Compound; Symmetry; Case; Theory; Magnetization M [Bohr magnetons per atom]
MoFr2OCl5; I4mm, No. 107; -; HSEsol; 0.11
WPt2Ni; -; (100) film, about 10 Å thick ({110} on the underlying tetragonal axes), with Co for the outermost Ni; HSE06; 0.13